Computed values

Within r2SCAN meta-GGA, WLaO<sub>4</sub>Cl in Pnma, No. 62 is found to have a ΔE<sub>f</sub> of -2.88 eV/atom.
Within r2SCAN meta-GGA, ZnAg<sub>2</sub>SiTeS<sub>3</sub> in Cm, No. 8 is found to have a ΔE<sub>f</sub> of -0.47 eV/atom.
Within r2SCAN meta-GGA, MgGeO<sub>3</sub> (magnesium metagermanate) in P2<sub>1</sub>/c, No. 14 is found to have a ΔE<sub>f</sub> of -2.35 eV/atom. In experiments on MgGeO3 (phase not stated), the formation enthalpy is -1208.3 kJ/mol (298 K).
LaCu2Sb2 in P4/nmm was studied in r2SCAN+rVV10, where its ΔE<sub>f</sub> equals -0.58 eV/atom.
Within r2SCAN+rVV10, Y2GeO5 in C2/c is found to have a ΔE<sub>f</sub> of -3.23 eV/atom.
In<sub>3</sub>AsTe<sub>6</sub> in P-1, No. 2 was studied in r2SCAN+rVV10, where its ΔE<sub>f</sub> equals -0.27 eV/atom.
ordered Mg<sub>0.4</sub>Cd<sub>0.2</sub>Zn<sub>0.4</sub>S in I-4m2, No. 119 was studied in r2SCAN meta-GGA, where its ΔE<sub>f</sub> equals -1.20 eV/atom.
Within r2SCAN meta-GGA, Pt<sub>7</sub>Sb in Fm-3m, No. 225 is found to have a ΔE<sub>f</sub> of -0.10 eV/atom.
Within HSEsol, CdAg<sub>2</sub>SiTe<sub>3</sub>S in Cm, No. 8 is found to have a ΔE<sub>f</sub> of -0.30 eV/atom.
ZrSnO4 in Cmmm was studied in r2SCANh, where its ΔE<sub>f</sub> equals -2.78 eV/atom.
CdPo in F-43m was studied in r2SCAN meta-GGA, where its ΔE<sub>f</sub> equals -0.36 eV/atom.
Be3Si9B36C in R3m was studied in r2SCAN meta-GGA, where its ΔE<sub>f</sub> equals -0.06 eV/atom.